{"formula": "rhombohedral As2SSe2", "sg": "R-3m", "case": "(0001) biaxial strain, ε = +1.5%", "xc": "r2SCAN+D3(BJ)", "unit cell dimension a [angstrom]": 3.765, "c-axis lattice parameter [angstrom]": 27.34, "volumetric mass density [g/cm3]": 5.044, "mean NN distance [angstrom]": 2.634, "shortest Se–neighbor distance in the first coordination shell [angstrom]": 2.615, "maximum distance from Se to its first-shell neighbors [angstrom]": 2.615}